Calculated properties

La2SeSF2 (P21/m), 2 + 2 superlattice by hybrid DFT (HSE06) -> computed band gap 2.1 eV